[hybrid DFT (HSE06)] V2TiSiC4 [Pmm2]: electronic density of states near the Fermi level (within about 0.4 eV) = 0.280 states/eV per atom, ω_max(Γ) of the simulation cell = 790.7 cm-1, enthalpy of mixing ΔH_mix from the Pmm2 end members TiSi3C4 and TiV3C4 = 86.34 meV atom⁻¹